First-principles data

- KLi3Fe(C2O4)3 (space group C2/c): r2SCAN+U second-order elastic constant C46 0.4 GPa
- MoPd4Pt (space group P2/m): DFT (r2SCAN) second-order elastic constant C46 -28.6 GPa
- Hf3Rh2Cu (space group P4/mmm): DFT (r2SCAN) second-order elastic constant C11 208 GPa, second-order elastic constant C12 175 GPa, second-order elastic constant C13 136 GPa, second-order elastic constant C33 233 GPa, second-order elastic constant C44 57.8 GPa, second-order elastic constant C66 61.8 GPa
- ZnSeO4 (space group I-4): DFT (r2SCAN) second-order elastic constant C11 30.7 GPa, second-order elastic constant C12 4.3 GPa, second-order elastic constant C13 16.4 GPa, second-order elastic constant C33 23.3 GPa, second-order elastic constant C44 9.8 GPa, second-order elastic constant C66 8.8 GPa
- Y2Sc2Ge2N (space group I4/mmm): DFT (r2SCAN) second-order elastic constant C11 209 GPa, second-order elastic constant C12 54.0 GPa, second-order elastic constant C13 50.6 GPa, second-order elastic constant C33 171 GPa, second-order elastic constant C44 51.9 GPa, second-order elastic constant C66 91.1 GPa
- Ta2PdSe6 (space group C2/m): r2SCAN+rVV10 second-order elastic constant C11 41.6 GPa, second-order elastic constant C12 12.1 GPa, second-order elastic constant C13 19.1 GPa, second-order elastic constant C22 152 GPa, second-order elastic constant C23 28.3 GPa, second-order elastic constant C33 145 GPa
- Mg2Pd3Zn4 (space group C2/m): DFT (r2SCAN) second-order elastic constant C11 168 GPa, second-order elastic constant C12 87.4 GPa, second-order elastic constant C13 77.4 GPa, second-order elastic constant C22 138 GPa, second-order elastic constant C23 104 GPa, second-order elastic constant C33 158 GPa
- NbS3 (space group Cmcm): r2SCAN+rVV10 (remark: elastically unstable) second-order elastic constant C44 23.0 GPa, second-order elastic constant C55 45.7 GPa, second-order elastic constant C66 -8.5 GPa